Relaxed structures from a DFT study of Si on C's site at the Si core of the basal 30° Shockley partial in SiC (P63mc)

They can include metastable forms and reference structures, such as a clean host or a free molecule. Learned potentials proposed many of the starting structures, and made any amorphous part.

The defect in the dipole's cell (C447Si449, charge +2), relaxed in r2SCAN:
896
Lattice="19.1785 -20.1684 -0.681 18.2296 20.1684 0.7312 0 0 12.3107" pbc="T T T"
C 20.718 -0.308 0.026
C 26.061 -0.213 0.038
Si 11.867 0.264 0.048
Si 17.142 0.313 0.037
Si 20.809 -2.199 0.143
C 15.395 -0.33 0.091
C 17.273 -17.956 0.186
Si 20.838 -17.334 0.191
C 20.887 -15.444 0.245
C 20.895 -5.352 0.245
Si 19.1 -4.729 0.232
C 19.049 -2.832 0.163
C 24.382 -2.796 0.231
Si 15.487 -2.218 0.196
C 15.555 -15.431 0.28
Si 19.117 -14.808 0.255
C 19.14 -12.914 0.288
C 24.5 -12.934 0.312
Si 15.589 -12.282 0.322
Si 20.926 -12.293 0.289
C 15.592 -10.402 0.323
C 20.93 -10.4 0.301
Si 17.369 -9.77 0.301
Si 22.712 -9.771 0.323
C 17.36 -7.879 0.285
C 22.704 -7.865 0.317
Si 15.581 -7.259 0.299
Si 20.916 -7.247 0.285
C 15.56 -5.375 0.273
Si 13.779 -4.754 0.312
Si 24.47 -4.712 0.288
C 13.74 -2.862 0.277
Si 10.249 -2.318 0.337
C 13.807 -12.899 0.362
C 10.257 -10.389 0.427
C 26.287 -10.416 0.385
Si 12.037 -9.77 0.375
C 12.032 -7.891 0.356
Si 10.253 -7.282 0.417
Si 26.274 -7.267 0.408
C 10.249 -5.413 0.422
C 26.265 -5.369 0.387
Si 26.119 -2.105 0.42
Si 28.072 -9.79 0.452
C 28.069 -7.878 0.478
Si 8.479 -4.783 0.496
Si 29.908 -4.724 0.541
C 8.486 -2.906 0.535
C 31.683 -5.356 0.594
C 30.009 -2.802 0.646
Si 5.001 -2.222 0.649
Si 8.667 0.246 0.592
C 3.222 -2.845 0.664
Si 31.803 -2.198 0.71
C 5.074 -0.329 0.747
C 31.875 -0.292 0.832
Si 3.328 0.311 0.774
Si 35.431 0.323 0.832
Si 30.171 0.407 0.892
C 3.426 2.2 0.871
Si 7.051 2.783 0.937
C 8.848 2.112 0.989
C 30.223 2.268 1.023
Si 33.752 2.853 0.954
C 7.09 4.68 0.995
Si 5.304 5.332 0.962
Si 7.112 7.848 1.04
Si 28.506 2.953 1.146
Si 10.698 5.29 1.122
Si 32.027 5.387 1.064
C 10.691 7.205 1.124
C 28.48 4.801 1.164
Si 26.706 5.429 1.247
C 26.709 7.298 1.235
Si 12.474 7.844 1.208
Si 28.487 7.913 1.172
C 12.469 9.744 1.219
Si 24.925 10.405 1.228
C 24.929 12.282 1.223
Si 12.481 12.908 1.246
C 24.987 2.291 1.341
C 12.498 4.681 1.26
C 23.178 4.765 1.329
Si 16.074 5.35 1.33
Si 21.395 5.384 1.348
C 16.053 7.245 1.285
C 21.383 7.27 1.313
Si 17.826 7.878 1.306
Si 23.151 7.904 1.287
C 17.819 9.766 1.293
C 23.15 9.779 1.267
Si 14.252 10.383 1.262
Si 19.596 10.401 1.293
C 14.259 12.287 1.282
C 19.605 12.293 1.3
Si 17.831 12.914 1.308
Si 23.159 12.912 1.27
C 17.857 14.804 1.338
C 23.175 14.792 1.3
Si 16.089 15.435 1.336
Si 21.413 15.432 1.336
C 14.341 2.189 1.426
C 19.705 2.219 1.436
Si 12.523 2.784 1.356
Si 17.912 2.84 1.432
Si 23.201 2.889 1.386
C 17.865 4.727 1.362
C 16.14 17.333 1.397
Si 17.932 17.963 1.414
Si 19.801 0.324 1.545
Si 25.075 0.427 1.499
C 18.006 19.859 1.491
C 18.058 -0.321 1.581
C 23.37 -0.286 1.556
Si 14.449 0.298 1.603
C 19.933 -17.96 1.716
Si 18.174 -17.326 1.733
C 16.39 -2.846 1.734
C 21.707 -2.819 1.714
Si 18.142 -2.21 1.69
Si 23.463 -2.185 1.722
C 12.662 -0.352 1.696
C 18.217 -15.439 1.788
Si 16.453 -14.8 1.819
Si 21.794 -14.818 1.794
C 21.817 -12.92 1.826
Si 18.254 -12.288 1.832
Si 23.605 -12.303 1.849
C 18.259 -10.401 1.838
Si 20.038 -9.77 1.837
C 14.693 -7.88 1.846
C 20.028 -7.873 1.824
Si 18.245 -7.253 1.816
C 18.222 -5.364 1.782
C 23.576 -5.342 1.825
Si 16.437 -4.739 1.794
Si 21.773 -4.722 1.782
Si 12.825 -2.234 1.808
C 16.471 -12.911 1.851
Si 12.926 -12.269 1.911
C 12.926 -10.396 1.905
C 23.605 -10.406 1.868
Si 14.703 -9.768 1.865
Si 25.389 -9.783 1.919
C 25.378 -7.877 1.932
Si 12.912 -7.263 1.883
Si 23.592 -7.245 1.864
C 12.893 -5.379 1.867
Si 11.112 -4.756 1.944
Si 27.182 -4.694 1.915
C 27.191 -2.75 1.896
Si 9.364 -9.768 1.975
C 9.362 -7.897 1.962
Si 7.59 -7.272 2.022
Si 28.967 -7.241 2.032
C 7.598 -5.4 2.045
C 28.975 -5.321 2.048
C 11.066 -2.832 1.951
Si 5.84 -4.749 2.104
Si 7.666 -2.259 2.117
Si 29.028 -2.183 2.133
Si 32.593 -4.73 2.159
C 5.877 -2.856 2.162
C 32.659 -2.827 2.237
Si 2.353 -2.209 2.213
C 7.827 -0.369 2.195
Si 34.453 -2.203 2.268
C 2.421 -0.315 2.291
Si 0.672 0.319 2.312
Si 6.027 0.285 2.276
C 29.157 -0.264 2.352
C 34.522 -0.305 2.358
Si 32.776 0.34 2.39
C 6.126 2.172 2.443
Si 4.346 2.817 2.427
C 32.851 2.225 2.489
C 4.394 4.709 2.485
Si 9.781 2.723 2.62
Si 31.115 2.887 2.564
C 9.792 4.641 2.626
C 31.129 4.761 2.611
Si 8.002 5.302 2.558
C 8.009 7.214 2.584
Si 27.601 0.548 2.747
C 27.591 2.344 2.706
Si 29.374 5.424 2.69
C 29.375 7.294 2.699
Si 9.794 7.839 2.653
C 9.789 9.745 2.681
Si 11.571 10.382 2.745
C 25.825 4.804 2.809
Si 13.395 5.326 2.801
C 13.377 7.227 2.762
C 24.043 7.289 2.825
Si 15.154 7.864 2.812
Si 20.49 7.891 2.849
Si 25.815 7.914 2.78
C 15.146 9.758 2.808
C 20.486 9.773 2.831
C 25.815 9.781 2.759
Si 16.927 10.393 2.83
Si 22.261 10.407 2.811
C 11.571 12.296 2.77
C 16.935 12.291 2.842
C 22.269 12.292 2.811
Si 15.158 12.911 2.83
Si 20.497 12.916 2.839
C 11.607 2.134 2.898
C 22.349 2.238 2.942
Si 25.817 2.95 2.852
C 15.191 4.713 2.87
C 20.525 4.741 2.899
Si 18.739 5.365 2.894
Si 24.044 5.413 2.853
C 18.72 7.257 2.853
C 15.184 14.806 2.86
C 20.519 14.802 2.869
Si 18.754 15.435 2.886
C 18.799 17.329 2.943
C 17.036 2.207 2.98
Si 15.236 2.824 2.954
Si 20.563 2.856 2.962
C 15.402 -0.334 3.135
C 20.696 -0.309 3.102
C 26.034 -0.261 3.079
Si 17.144 0.312 3.093
Si 22.433 0.347 3.066
C 19.037 -2.834 3.246
Si 20.792 -2.2 3.225
C 17.273 -17.955 3.262
Si 20.841 -17.334 3.267
C 20.888 -15.444 3.322
Si 19.118 -14.808 3.332
C 15.56 -5.376 3.347
C 20.889 -5.356 3.324
Si 19.095 -4.73 3.311
C 13.739 -2.867 3.333
C 24.433 -2.794 3.28
Si 15.485 -2.222 3.26
Si 26.22 -2.166 3.345
Si 11.791 0.254 3.297
C 15.554 -15.43 3.357
C 13.807 -12.898 3.439
C 19.14 -12.914 3.365
C 24.499 -12.93 3.39
Si 15.588 -12.282 3.398
Si 20.926 -12.293 3.366
C 15.592 -10.401 3.398
C 20.929 -10.401 3.379
Si 17.369 -9.771 3.377
Si 22.711 -9.773 3.401
C 12.033 -7.89 3.433
C 17.36 -7.879 3.36
C 22.699 -7.869 3.396
Si 15.581 -7.259 3.376
Si 20.912 -7.25 3.363
C 26.273 -5.317 3.443
Si 13.78 -4.757 3.385
Si 24.467 -4.708 3.363
C 10.257 -10.386 3.504
C 26.289 -10.415 3.464
Si 12.037 -9.768 3.451
Si 28.071 -9.78 3.528
Si 10.253 -7.283 3.485
Si 26.279 -7.234 3.473
C 10.248 -5.415 3.492
C 28.066 -7.861 3.554
Si 8.476 -4.789 3.585
Si 29.892 -4.703 3.621
C 8.474 -2.917 3.646
Si 10.229 -2.316 3.598
C 31.67 -5.346 3.671
C 3.224 -2.844 3.735
C 29.927 -2.785 3.681
Si 5.003 -2.222 3.718
Si 31.752 -2.193 3.764
C 5.084 -0.328 3.79
Si 3.333 0.311 3.831
Si 8.594 0.261 3.841
C 31.834 -0.289 3.9
Si 35.43 0.324 3.908
C 3.429 2.2 3.945
Si 30.104 0.384 3.995
Si 7.037 2.799 4.022
Si 33.751 2.854 4.032
Si 5.301 5.337 4.04
C 8.812 2.136 4.086
C 30.198 2.258 4.095
C 7.082 4.69 4.074
Si 32.026 5.388 4.143
Si 7.112 7.848 4.118
C 10.219 -0.507 4.161
Si 28.48 2.957 4.245
C 28.48 4.811 4.24
Si 10.7 5.291 4.197
C 10.692 7.206 4.201
Si 28.487 7.916 4.249
C 12.504 4.685 4.331
Si 26.707 5.437 4.326
C 26.709 7.304 4.312
Si 12.474 7.847 4.284
C 12.466 9.751 4.294
C 23.149 9.781 4.345
Si 14.249 10.387 4.339
Si 24.925 10.406 4.306
C 24.93 12.284 4.3
Si 12.473 12.918 4.324
Si 23.16 12.912 4.345
C 24.982 2.27 4.407
Si 12.536 2.794 4.428
C 17.862 4.727 4.441
C 23.177 4.763 4.407
Si 16.072 5.349 4.409
Si 21.395 5.383 4.426
C 16.052 7.245 4.363
C 21.383 7.27 4.39
Si 17.826 7.878 4.384
Si 23.149 7.907 4.365
C 17.819 9.766 4.371
Si 19.596 10.402 4.371
C 14.253 12.292 4.358
C 19.605 12.294 4.378
Si 17.83 12.914 4.386
C 17.856 14.804 4.416
C 23.176 14.793 4.373
Si 16.089 15.436 4.414
Si 21.413 15.432 4.411
C 14.358 2.191 4.498
C 19.699 2.219 4.515
Si 17.907 2.838 4.511
Si 23.202 2.882 4.461
C 16.144 17.333 4.476
Si 17.933 17.963 4.493
C 23.338 -0.288 4.61
Si 19.784 0.324 4.623
Si 25.059 0.384 4.556
C 18.004 19.859 4.569
C 18.036 -0.319 4.66
Si 14.535 0.297 4.666
C 19.936 -17.96 4.792
Si 18.176 -17.327 4.809
C 16.374 -2.843 4.813
C 21.717 -2.823 4.777
Si 18.127 -2.209 4.768
Si 23.48 -2.182 4.774
C 12.847 -0.367 4.753
C 18.217 -15.439 4.865
Si 16.453 -14.799 4.896
Si 21.791 -14.814 4.872
C 16.47 -12.909 4.929
C 21.816 -12.917 4.904
Si 18.253 -12.288 4.909
Si 23.606 -12.302 4.927
C 18.257 -10.402 4.916
C 23.607 -10.404 4.946
Si 14.708 -9.773 4.943
Si 20.036 -9.771 4.915
C 14.705 -7.892 4.924
C 20.024 -7.875 4.902
Si 18.241 -7.254 4.894
Si 23.591 -7.244 4.938
C 12.927 -5.417 4.945
C 18.216 -5.365 4.86
C 23.572 -5.343 4.897
Si 16.43 -4.737 4.872
Si 21.771 -4.724 4.855
C 27.191 -2.741 4.904
Si 12.871 -2.261 4.883
Si 12.926 -12.264 4.988
C 12.928 -10.392 4.982
Si 25.391 -9.775 4.991
C 9.366 -7.888 5.04
C 25.382 -7.86 4.998
Si 12.93 -7.283 4.961
Si 11.153 -4.836 5.018
Si 27.181 -4.679 4.987
C 11.167 -3.008 5.021
Si 9.366 -9.764 5.053
Si 7.589 -7.274 5.101
Si 28.965 -7.233 5.111
C 7.591 -5.404 5.125
C 28.971 -5.318 5.127
Si 5.83 -4.755 5.183
Si 32.586 -4.725 5.232
C 5.845 -2.87 5.242
Si 7.603 -2.251 5.199
Si 29.016 -2.158 5.219
C 32.636 -2.823 5.293
Si 2.362 -2.209 5.29
Si 34.441 -2.202 5.335
C 7.615 -0.359 5.295
C 2.44 -0.314 5.366
C 34.518 -0.304 5.425
Si 0.681 0.318 5.387
Si 5.93 0.301 5.367
C 29.143 -0.255 5.481
Si 32.771 0.338 5.457
C 6.101 2.186 5.524
Si 4.335 2.829 5.507
C 32.846 2.225 5.561
Si 31.106 2.879 5.635
C 4.388 4.717 5.563
Si 8.004 5.303 5.635
Si 9.8 2.736 5.687
C 9.798 4.648 5.702
C 31.127 4.759 5.684
C 8.01 7.213 5.661
Si 9.794 7.841 5.73
C 27.582 2.384 5.777
Si 29.376 5.434 5.763
C 13.375 7.227 5.84
C 29.377 7.302 5.775
C 9.788 9.75 5.757
C 25.816 9.785 5.837
Si 11.57 10.387 5.823
C 11.569 12.3 5.848
C 10.244 -0.516 5.9
Si 25.825 2.955 5.907
C 25.819 4.812 5.881
Si 13.392 5.323 5.882
Si 24.043 5.416 5.929
C 18.721 7.257 5.93
C 24.041 7.293 5.902
Si 15.153 7.864 5.89
Si 20.49 7.891 5.927
Si 25.815 7.917 5.857
C 15.144 9.759 5.884
C 20.487 9.774 5.909
Si 16.926 10.394 5.907
Si 22.262 10.408 5.889
C 16.932 12.292 5.919
C 22.27 12.294 5.889
Si 15.155 12.913 5.907
Si 20.498 12.917 5.916
C 15.179 14.809 5.936
C 20.522 14.803 5.946
C 11.638 2.152 5.958
C 22.349 2.237 6.019
Si 15.232 2.823 6.035
Si 20.565 2.855 6.038
C 15.189 4.712 5.951
C 20.525 4.741 5.977
Si 18.74 5.365 5.971
Si 18.756 15.436 5.963
C 18.807 17.331 6.019
C 25.936 -0.275 6.071
Si 22.426 0.343 6.13
Si 27.577 0.565 6.127
C 17.035 2.207 6.064
C 15.395 -0.33 6.248
C 20.691 -0.311 6.175
Si 11.868 0.264 6.204
Si 17.141 0.313 6.194
C 17.272 -17.955 6.336
Si 20.839 -17.333 6.346
C 19.035 -2.835 6.315
C 24.416 -2.802 6.341
Si 20.79 -2.202 6.289
Si 26.194 -2.148 6.333
C 15.554 -15.43 6.432
C 20.887 -15.444 6.4
Si 19.117 -14.808 6.41
C 19.14 -12.914 6.443
Si 20.925 -12.293 6.444
C 17.36 -7.879 6.441
Si 20.911 -7.251 6.439
C 15.56 -5.375 6.429
C 20.887 -5.358 6.398
Si 19.095 -4.731 6.386
Si 24.461 -4.709 6.434
C 13.739 -2.863 6.433
Si 15.486 -2.219 6.352
C 13.806 -12.897 6.515
C 24.501 -12.933 6.467
Si 15.588 -12.282 6.477
C 15.592 -10.401 6.479
C 20.929 -10.402 6.457
C 26.289 -10.416 6.536
Si 12.037 -9.768 6.53
Si 17.369 -9.77 6.456
Si 22.71 -9.773 6.477
C 12.033 -7.89 6.512
C 22.698 -7.87 6.471
Si 15.581 -7.259 6.455
Si 26.277 -7.231 6.545
C 26.27 -5.312 6.513
Si 13.779 -4.754 6.468
Si 10.249 -2.318 6.493
C 10.258 -10.387 6.582
Si 28.07 -9.779 6.605
C 28.064 -7.859 6.631
Si 10.253 -7.282 6.573
C 10.249 -5.412 6.577
C 31.672 -5.347 6.749
Si 8.479 -4.783 6.651
Si 29.895 -4.701 6.698
C 8.487 -2.906 6.691
Si 8.667 0.246 6.747
C 3.223 -2.845 6.819
C 29.938 -2.793 6.753
Si 5.001 -2.222 6.804
Si 31.762 -2.193 6.836
C 5.074 -0.329 6.902
Si 3.328 0.311 6.929
C 31.875 -0.293 6.976
Si 35.429 0.324 6.979
Si 30.147 0.356 7.047
C 3.426 2.201 7.026
C 8.848 2.112 7.145
Si 7.051 2.783 7.092
Si 33.75 2.854 7.104
C 7.09 4.68 7.15
Si 5.304 5.332 7.117
C 30.201 2.251 7.168
Si 32.026 5.389 7.216
Si 7.113 7.848 7.193
Si 28.485 2.99 7.292
C 28.49 4.836 7.316
Si 10.698 5.291 7.277
C 10.691 7.207 7.278
Si 28.487 7.915 7.327
C 12.498 4.681 7.415
Si 26.708 5.437 7.398
C 16.053 7.246 7.44
C 26.708 7.305 7.389
Si 12.473 7.848 7.361
Si 23.15 7.906 7.443
C 12.465 9.752 7.37
C 17.819 9.766 7.448
C 23.149 9.781 7.423
Si 14.249 10.387 7.417
Si 19.597 10.402 7.449
Si 24.925 10.406 7.385
C 14.254 12.291 7.436
C 24.929 12.283 7.379
Si 12.474 12.919 7.402
Si 23.159 12.912 7.425
C 24.986 2.283 7.47
Si 12.523 2.783 7.511
Si 23.207 2.886 7.533
C 17.865 4.727 7.518
C 23.177 4.765 7.483
Si 16.075 5.35 7.486
Si 21.396 5.383 7.503
C 21.382 7.27 7.468
Si 17.827 7.878 7.462
C 19.605 12.294 7.454
Si 17.831 12.915 7.462
C 17.857 14.805 7.491
C 23.176 14.792 7.456
Si 16.089 15.436 7.488
Si 21.413 15.432 7.491
C 16.144 17.334 7.542
Si 25.033 0.402 7.585
C 14.341 2.189 7.582
C 19.705 2.218 7.594
Si 17.913 2.839 7.59
Si 17.933 17.963 7.564
C 18.004 19.859 7.641
C 18.059 -0.321 7.74
C 23.326 -0.291 7.689
Si 19.801 0.324 7.703
C 21.697 -2.826 7.843
Si 18.142 -2.21 7.847
Si 23.446 -2.187 7.825
Si 14.45 0.298 7.76
C 19.932 -17.96 7.87
Si 18.173 -17.327 7.887
C 18.216 -15.439 7.943
Si 21.793 -14.819 7.949
C 18.222 -5.365 7.939
Si 21.768 -4.726 7.929
C 16.389 -2.846 7.891
C 27.186 -2.715 7.902
C 12.663 -0.352 7.852
Si 16.452 -14.8 7.973
C 16.47 -12.911 8.006
C 21.816 -12.921 7.981
Si 18.253 -12.289 7.987
Si 23.604 -12.304 8.004
C 18.258 -10.402 7.994
C 23.604 -10.408 8.022
Si 14.703 -9.767 8.021
Si 20.037 -9.77 7.993
C 14.694 -7.879 8.003
C 20.028 -7.873 7.981
Si 12.913 -7.263 8.039
Si 18.245 -7.253 7.973
Si 23.59 -7.247 8.012
C 12.893 -5.378 8.024
C 23.571 -5.346 7.97
Si 16.437 -4.739 7.95
Si 12.826 -2.234 7.965
Si 12.927 -12.266 8.066
C 12.927 -10.394 8.06
Si 9.364 -9.769 8.131
Si 25.388 -9.785 8.062
C 9.363 -7.897 8.118
C 25.375 -7.881 8.061
Si 11.113 -4.756 8.1
Si 27.175 -4.672 8.056
C 11.066 -2.832 8.107
Si 7.59 -7.273 8.178
Si 28.964 -7.233 8.19
C 7.598 -5.4 8.201
C 28.971 -5.311 8.208
Si 5.84 -4.749 8.26
Si 32.594 -4.729 8.308
C 5.877 -2.856 8.318
Si 7.666 -2.259 8.272
Si 29.05 -2.161 8.295
C 32.664 -2.827 8.358
Si 2.353 -2.209 8.368
Si 34.456 -2.202 8.406
C 7.827 -0.369 8.35
C 2.42 -0.314 8.445
Si 6.027 0.285 8.431
C 34.532 -0.305 8.506
Si 0.67 0.319 8.465
Si 32.787 0.338 8.533
Si 27.633 0.567 8.501
C 29.27 -0.283 8.594
C 6.125 2.172 8.598
C 32.853 2.226 8.636
Si 4.345 2.817 8.582
C 4.394 4.709 8.64
Si 31.113 2.885 8.698
Si 8.001 5.302 8.713
C 8.009 7.214 8.738
Si 9.781 2.723 8.775
C 9.792 4.641 8.78
C 31.13 4.763 8.759
Si 29.377 5.433 8.843
Si 9.794 7.839 8.806
C 9.789 9.747 8.832
C 27.62 2.381 8.857
C 13.377 7.227 8.914
C 29.377 7.301 8.859
Si 25.815 7.913 8.935
C 25.816 9.781 8.916
Si 11.57 10.385 8.9
C 11.569 12.299 8.926
Si 25.847 2.94 8.979
C 15.192 4.712 9.025
C 25.827 4.801 8.957
Si 13.395 5.326 8.955
Si 18.741 5.364 9.05
Si 24.049 5.41 9.004
C 18.721 7.257 9.008
C 24.043 7.288 8.979
Si 15.154 7.864 8.966
Si 20.491 7.89 9.004
C 15.146 9.757 8.961
C 20.486 9.773 8.987
Si 16.927 10.393 8.984
Si 22.261 10.407 8.967
C 16.935 12.29 8.996
C 22.269 12.292 8.967
Si 15.159 12.911 8.983
Si 20.497 12.916 8.994
C 15.186 14.806 9.012
C 20.519 14.802 9.024
Si 18.754 15.435 9.04
C 26.012 -0.171 9.119
C 11.607 2.134 9.053
C 17.038 2.206 9.137
C 22.361 2.236 9.098
Si 15.237 2.824 9.11
Si 20.571 2.853 9.118
C 20.527 4.739 9.055
C 18.798 17.33 9.096
Si 26.084 -2.034 9.225
Si 22.448 0.344 9.218
C 15.404 -0.334 9.292
C 20.709 -0.31 9.267
Si 17.147 0.312 9.252
C 17.273 -17.956 9.417
Si 20.839 -17.334 9.422
C 19.045 -2.833 9.4
C 24.377 -2.791 9.377
Si 15.488 -2.222 9.417
Si 20.805 -2.201 9.375
C 15.554 -15.431 9.511
C 20.887 -15.445 9.478
Si 19.117 -14.809 9.488
C 19.14 -12.914 9.52
C 24.498 -12.931 9.545
Si 20.926 -12.293 9.522
C 20.93 -10.401 9.534
Si 17.369 -9.77 9.533
C 17.361 -7.879 9.517
Si 15.581 -7.259 9.532
Si 20.915 -7.248 9.519
C 15.561 -5.375 9.504
C 20.893 -5.354 9.48
Si 13.781 -4.757 9.541
Si 19.099 -4.73 9.467
Si 24.469 -4.71 9.501
C 13.741 -2.867 9.49
Si 11.791 0.254 9.453
C 13.807 -12.898 9.594
Si 15.588 -12.282 9.553
C 15.592 -10.402 9.554
C 26.286 -10.416 9.615
Si 12.037 -9.769 9.606
Si 22.712 -9.772 9.556
C 12.033 -7.891 9.589
C 22.703 -7.867 9.551
Si 10.253 -7.283 9.641
Si 26.269 -7.268 9.603
C 10.248 -5.415 9.648
C 26.258 -5.376 9.558
C 10.257 -10.388 9.662
Si 28.072 -9.788 9.681
C 28.067 -7.875 9.706
Si 8.476 -4.789 9.74
C 31.686 -5.358 9.826
Si 29.911 -4.719 9.781
C 8.474 -2.917 9.801
C 30.015 -2.807 9.817
Si 10.228 -2.316 9.754
C 3.222 -2.844 9.89
Si 5.002 -2.222 9.873
Si 31.807 -2.194 9.898
C 5.083 -0.328 9.946
Si 3.331 0.311 9.986
Si 8.594 0.261 9.996
C 31.895 -0.291 10.062
Si 35.432 0.323 10.062
Si 30.176 0.391 10.097
C 3.428 2.2 10.1
C 8.812 2.136 10.241
C 30.228 2.264 10.241
Si 7.037 2.798 10.177
Si 33.752 2.853 10.182
C 7.082 4.69 10.229
Si 5.3 5.337 10.196
C 10.218 -0.507 10.316
Si 32.027 5.387 10.294
Si 7.111 7.847 10.272
Si 28.507 2.955 10.357
C 28.488 4.809 10.4
Si 10.7 5.291 10.351
C 10.692 7.205 10.354
Si 12.475 7.844 10.437
Si 28.487 7.914 10.407
C 12.469 9.744 10.445
C 12.504 4.685 10.486
Si 26.711 5.427 10.475
C 16.052 7.244 10.518
C 21.384 7.269 10.546
C 26.71 7.298 10.468
Si 17.826 7.877 10.539
Si 23.152 7.904 10.52
C 17.819 9.765 10.526
C 23.15 9.779 10.501
Si 14.252 10.383 10.493
Si 19.596 10.401 10.527
Si 24.926 10.405 10.461
C 14.26 12.286 10.512
C 19.605 12.293 10.533
C 24.93 12.283 10.456
Si 12.482 12.909 10.479
Si 17.831 12.914 10.54
Si 23.159 12.912 10.501
C 23.176 14.793 10.528
C 25.004 2.282 10.559
Si 12.536 2.794 10.583
Si 23.214 2.883 10.614
C 17.864 4.726 10.596
C 23.183 4.761 10.561
Si 16.074 5.348 10.564
Si 21.399 5.381 10.581
C 17.857 14.804 10.57
Si 16.089 15.435 10.567
Si 21.413 15.432 10.566
C 16.141 17.334 10.625
Si 17.932 17.963 10.645
Si 25.11 0.412 10.668
C 14.357 2.19 10.654
C 19.705 2.217 10.671
Si 17.911 2.837 10.667
C 18.006 19.858 10.725
C 18.045 -0.319 10.82
C 23.395 -0.288 10.784
Si 14.535 0.297 10.822
Si 19.796 0.323 10.783
C 19.935 -17.961 10.948
C 21.732 -2.816 10.933
Si 18.137 -2.208 10.925
Si 23.5 -2.183 10.927
C 12.847 -0.367 10.909
Si 18.174 -17.328 10.966
C 18.217 -15.44 11.021
Si 21.79 -14.815 11.028
C 18.22 -5.363 11.016
Si 16.433 -4.737 11.028
Si 21.78 -4.718 11.011
C 16.381 -2.842 10.97
Si 27.224 -2.699 10.992
Si 12.872 -2.261 11.038
Si 16.452 -14.8 11.051
C 16.47 -12.91 11.084
C 21.815 -12.918 11.059
Si 12.926 -12.268 11.145
Si 18.254 -12.288 11.065
Si 23.605 -12.303 11.082
C 12.927 -10.395 11.138
C 18.258 -10.401 11.071
C 23.606 -10.406 11.102
Si 14.708 -9.774 11.099
Si 20.038 -9.77 11.071
Si 25.39 -9.781 11.146
C 14.704 -7.893 11.08
C 20.028 -7.872 11.059
Si 12.929 -7.283 11.116
Si 18.244 -7.253 11.05
Si 23.597 -7.241 11.093
C 12.927 -5.418 11.1
C 23.583 -5.332 11.051
Si 27.194 -4.906 11.138
Si 9.365 -9.765 11.209
C 9.365 -7.889 11.196
C 25.384 -7.87 11.152
Si 11.153 -4.836 11.174
C 11.167 -3.008 11.176
Si 7.588 -7.274 11.257
Si 28.991 -7.282 11.267
C 7.59 -5.404 11.281
C 29.017 -5.395 11.285
Si 5.83 -4.755 11.338
Si 32.595 -4.731 11.388
C 5.844 -2.87 11.397
Si 7.603 -2.251 11.354
Si 2.36 -2.209 11.446
Si 29.287 -2.09 11.405
C 32.652 -2.826 11.455
Si 34.452 -2.204 11.493
C 7.615 -0.359 11.45
C 2.439 -0.314 11.522
Si 0.68 0.317 11.544
Si 5.929 0.301 11.522
C 34.533 -0.306 11.591
C 29.268 -0.204 11.627
Si 32.791 0.337 11.614
C 6.101 2.186 11.679
C 32.856 2.224 11.72
Si 4.335 2.828 11.662
C 4.387 4.717 11.718
Si 9.8 2.736 11.842
Si 31.121 2.886 11.78
C 31.131 4.761 11.841
Si 8.003 5.303 11.79
C 8.009 7.214 11.817
Si 27.649 0.536 11.933
C 27.608 2.336 11.929
C 9.797 4.648 11.857
Si 29.376 5.425 11.919
C 29.376 7.294 11.936
Si 9.794 7.837 11.885
C 9.791 9.743 11.912
C 25.829 4.797 12.039
Si 13.392 5.322 12.037
C 13.375 7.225 11.995
Si 15.153 7.862 12.045
Si 25.817 7.913 12.012
C 15.145 9.756 12.04
C 25.817 9.782 11.993
Si 11.58 10.37 11.978
Si 22.261 10.407 12.044
C 11.59 12.271 12.004
C 22.27 12.294 12.044
C 10.244 -0.516 12.055
C 11.638 2.152 12.113
Si 25.831 2.941 12.074
C 15.19 4.712 12.106
C 20.528 4.739 12.132
Si 18.742 5.364 12.126
Si 24.047 5.409 12.084
C 18.721 7.257 12.085
C 24.044 7.287 12.058
Si 20.491 7.89 12.082
C 20.486 9.773 12.064
Si 16.927 10.393 12.062
C 16.935 12.29 12.074
Si 15.159 12.909 12.062
Si 20.498 12.917 12.072
C 15.186 14.805 12.092
C 20.521 14.803 12.102
Si 18.755 15.436 12.119
C 17.035 2.207 12.218
C 22.362 2.236 12.175
Si 15.233 2.823 12.19
Si 20.571 2.853 12.194
C 18.802 17.331 12.175
Si 22.46 0.346 12.296
